Within r2SCAN+rVV10, a RuAl(110)/FE-Hf$_{0.5}$Zr$_{0.5}$O$_2$(001) (Pca2_1)/RuAl(110) junction at zero bias (short circuit) (8 cation planes thick, ordered alloy, CsCl-type RuAl strained to fit the film, abrupt single-domain model, polarization counted from cubic fluorite, with 1/2 O removed and 1/2 F added for each outermost cation at its top interface, polarized away from the top interface) (remark: not checked against measurements) is found to have an out-of-plane internal field E$_{int}$ in the film (positive if parallel to the polarization) of 0.9 MV/cm.

Within PBEsol on r2SCAN+rVV10 geometries, the Mo/o-Hf$_{0.5}$Zr$_{0.5}$O$_2$/Mo stack in short circuit ((001)-oriented Pca2_1 film, (110)-oriented metal) (8 cation planes thick, ordered alloy, bcc Mo strained to fit the film, single domain, polarization counted from cubic fluorite, with Si in place of all the outermost cations at its top interface, polarized away from the top interface) (remark: not checked against measurements) is found to have an out-of-plane internal field E$_{int}$ in the film (positive if parallel to the polarization) of -1.5 MV/cm.

Within TASK on r2SCAN+rVV10 geometries, the short-circuited CoSi$_2$/o-Hf$_{0.5}$Zr$_{0.5}$O$_2$/CoSi$_2$ heterostructure (polar Pca2_1 phase, Si-terminated electrodes, all layers (001)-oriented) (8 cation planes thick, ordered alloy, fluorite-type CoSi2 strained to fit the film, abrupt single-domain model, polarization counted from cubic fluorite, with 1/2 F added for each outermost cation at its top interface, polarized away from the top interface) (remark: not checked against measurements; the electrode is strained by up to 5.1%; an electrode reconstructed) is found to have an out-of-plane internal field E$_{int}$ in the film (positive if parallel to the polarization) of 0.0 MV/cm.

Within PBEsol on r2SCAN+rVV10 geometries, a short-circuited SrNbO$_3$/PbTiO$_3$/SrNbO$_3$ (001) capacitor with a tetragonal P4mm film and NbO$_2$-terminated electrodes (17 cation planes thick, ending in PbO, cubic perovskite SrNbO3 strained to fit the film, started as one domain, polarity named as it started) (remark: not checked against measurements; the film split into two opposed domains, so its polarization and field are only means; the relaxation didn't fully converge; sensitive to the k-mesh; sensitive to spin; carriers spilled into the film in r2SCAN+rVV10, so barriers and fields reflect a pinned band edge, not the interface; rough, as the potential in the film isn't linear) is found to have an out-of-plane internal field E$_{int}$ in the film (positive if parallel to the polarization) of -0.4 MV/cm.

Within PBEsol on r2SCAN+rVV10 geometries, a shorted capacitor of polar (Pca21) Hf0.5Zr0.5O2 (001) on Ti-ended TiN(111) and under RuAl(110) (8 cation planes thick, ordered alloy, rock-salt TiN and CsCl-type RuAl strained to fit the film, abrupt single-domain model, polarization counted from cubic fluorite, polarized toward the top interface) (remark: not checked against measurements) is found to have an out-of-plane internal field E$_{int}$ in the film (positive if parallel to the polarization) of 4.4 MV/cm.

a shorted MIM capacitor with a wurtzite Al$_{0.67}$Sc$_{0.33}$N(0001) dielectric and Mo(110) electrodes (8 cation planes thick, ordered alloy with zigzag chains of the rarer cation, bcc Mo strained to fit the film, single domain, with Ga in place of all the outermost cations at its top interface, polarized toward the top interface) was studied in LDA on r2SCAN+rVV10 geometries (remark: not checked against measurements), where its out-of-plane internal field E$_{int}$ in the film (positive if parallel to the polarization) equals 5.6 MV/cm.

Within r2SCAN+rVV10, a ferroelectric o-phase (Pca21) Hf$_{0.5}$Zr$_{0.5}$O$_2$ (001) layer between two grounded Ti-terminated TiN (111) contacts (8 cation planes, ordered alloy model, TiN in the rock-salt structure strained to fit the film, abrupt interfaces with a single polar domain, P counted from cubic fluorite, top-interface first electrode plane with its metal swapped for Pt, polarized toward the top interface) (remark: not checked against measurements; an electrode reconstructed) is found to have an out-of-plane internal field E$_{int}$ in the film (positive if parallel to the polarization) of 9.7 MV/cm.

a metal–ferroelectric–metal stack (P4mm PbZr$_{0.5}$Ti$_{0.5}$O$_3$ (001) film, RuO$_2$ (101) electrodes with O termination, short-circuited) (11 cation planes thick, ending in (Zr,Ti)O2, ordered alloy, rutile RuO2 strained to fit the film, abrupt single-domain model) was studied in LDA on r2SCAN+rVV10 geometries (remark: not checked against measurements; the electrode is strained by up to 5.5%; an electrode reconstructed; sensitive to spin), where its out-of-plane internal field E$_{int}$ in the film (positive if parallel to the polarization) equals -5.0 MV/cm.

a shorted capacitor of polar (Pca21) Hf0.5Zr0.5O2 (001) between Mo-ended MoN(0001) electrodes (8 cation planes thick, ordered alloy, NiAs-type MoN strained to fit the film, abrupt single-domain model, polarization counted from cubic fluorite) was studied in TASK on r2SCAN+rVV10 geometries (remark: not checked against measurements; the electrode is strained by up to 8.1%), where its out-of-plane internal field E$_{int}$ in the film (positive if parallel to the polarization) equals 5.8 MV/cm.

Within r2SCAN+rVV10, the Ru/o-HfO$_2$/Ru stack in short circuit ((111)-oriented Pca2_1 film, (0001)-oriented metal) (6 cation planes thick, hcp Ru strained to fit the film, abrupt single-domain model, polarization counted from cubic fluorite, with 1 O added for each outermost cation at its top interface, polarized away from the top interface) (remark: not checked against measurements) is found to have an out-of-plane internal field E$_{int}$ in the film (positive if parallel to the polarization) of -4.6 MV/cm.

Within PBEsol on r2SCAN+rVV10 geometries, a tetragonal P4mm BaTiO$_3$(001) ferroelectric capacitor with Pt(001) electrodes under short-circuit boundary conditions (17 cation planes thick, ending in BaO, fcc Pt strained to fit the film, abrupt single-domain model, with La in place of all the outermost cations at its top interface, polarized away from the top interface, reached by spontaneous reversal from the opposite polarity) (remark: not checked against measurements) is found to have an out-of-plane internal field E$_{int}$ in the film (positive if parallel to the polarization) of 0.4 MV/cm.

ferroelectric orthorhombic (Pca2_1) Hf$_{0.5}$Zr$_{0.5}$O$_2$(111) sandwiched between short-circuited Pt(111) electrodes (6 cation planes thick, ordered alloy, fcc Pt strained to fit the film, abrupt single-domain model, polarization counted from cubic fluorite, with 1 O removed for each outermost cation at its top interface, polarized toward the top interface) was studied in RPBE on r2SCAN+rVV10 geometries (remark: not checked against measurements; an electrode reconstructed; the film became polar in the plane at an interface), where its out-of-plane internal field E$_{int}$ in the film (positive if parallel to the polarization) equals -5.9 MV/cm.